DFT results

[DFT-PBEsol] Ga2B2P3Sb in R3m, No. 160: average volume per atom = 17.4 Å^3/atom
[DFT-PBEsol] gold bismuth sulfide AuBiS in P1, No. 1: average volume per atom = 25.8 Å^3/atom
[PET-MAD-S 1.6 (machine-learned potential)] indium scandium aluminum nitride InSc2Al4N7 in R3m, No. 160: average volume per atom = 12.2 Å^3/atom
[DFT (r2SCAN)] InGa6Sb5As2 in R3m, No. 160, (0001)-plane biaxial strain: +1.5%: average volume per atom = 28.6 Å^3/atom
[DFT-PBEsol] In4Al2N3As3 in P3m1, No. 156: average volume per atom = 19.5 Å^3/atom
[AM05] In-Ta-Ni compound InTaNi2 in P4/mmm, No. 123: average volume per atom = 14.7 Å^3/atom
[DFT (r2SCAN)] calcium lead titanium oxide CaPb2Ti3O9 in Cmmm, No. 65, at 4.5 gigapascals: average volume per atom = 11.7 Å^3/atom
[SevenNet-0 (machine-learned potential)] gadolinium yttrium scandium oxide GdY3Sc4O12 in Pm, No. 6: average volume per atom = 12.6 Å^3/atom